Computed values

anti-CdI2-type Ti2O (P-3m1), Re substituting for Ti, 1 in 18 by r2SCAN+SOC → substitution energy 2.80 eV
Ti4N (Cmmm), F substituting for N, 1 in 6 by r²SCAN → substitution energy 0.15 eV
trigonal TaMo4CN4 (P3m1), substitutional phosphorus impurity at the carbon site (P_C), 1 in 4 by HSE → substitution energy 1.06 eV
orthorhombic IrNi3Ge2 (Pmc21), substitutional aluminum impurity at the germanium site (Al_Ge) (next to 4 Ir and 5 Ni), 1 in 8 by r2SCAN+rVV10 → substitution energy -0.81 eV
orthorhombic Ge9Si5 (Imm2), substitutional phosphorus impurity at the germanium site (P_Ge) (site 1 of 9), 1 in 18 by r²SCAN (remark: doubtful: it includes the strain energy of another functional's geometry) → substitution energy 0.57 eV
hexagonal Y4As3Te (P63/mmc), substitutional chlorine impurity at the tellurium site (Cl_Te), 1 in 6 by GGA-PBEsol → substitution energy 0.09 eV
tetragonal PaP2 (protactinium diphosphide) (P4/nmm), substitutional tungsten impurity at the protactinium site (W_Pa), 1 in 8 by r2SCAN+SOC (remark: doubtful: it includes the strain energy of another functional's geometry) → substitution energy 4.23 eV
trigonal TiSn2PtS8 (P-3m1), substitutional bismuth impurity at the tin site (Bi_Sn), 1 in 6 by r2SCAN+D3(BJ) → substitution energy 1.66 eV
hexagonal barium titanate (P63/mmc), substitutional tungsten impurity at the titanium site (W_Ti) (site 1 of 2), 1 in 6 by HSE (remark: doubtful: it includes the strain energy of another functional's geometry) → substitution energy 4.67 eV
trigonal Pd13Al9 (P-3m1), substitutional indium impurity at the aluminum site (In_Al) (site 1 of 3), 1 in 18 by HSE → substitution energy 0.82 eV
Sr4SbTe3 (Pm-3m), Pb substituting for Sb, 1 in 4 by r2SCAN+rVV10 → substitution energy 1.13 eV
orthorhombic YNi3Zn2 (Cmmm), substitutional titanium impurity at the yttrium site (Ti_Y), 1 in 6 by r2SCAN+SOC → substitution energy 1.35 eV
chalcopyrite magnesium silicon arsenide, substitutional calcium impurity at the magnesium site (Ca_Mg), 1 in 16 by r2SCAN-L (remark: doubtful: it includes the strain energy of another functional's geometry) → substitution energy -0.32 eV
trigonal Ga5AlP3As3 (P3m1), substitutional tin impurity at the gallium site (Sn_Ga) (site 1 of 5), 1 in 15 by PET-OMat-S+D3(BJ) (machine-learned potential) → substitution energy 0.99 eV
rock-salt aluminum nitride, substitutional arsenic impurity at the aluminum site (As_Al), 1 in 27 by GGA-PBEsol → substitution energy 6.22 eV
hexagonal Ti4GaC2S (P-6m2), substitutional mercury impurity at the gallium site (Hg_Ga), 1 in 4 by r²SCAN → substitution energy 0.84 eV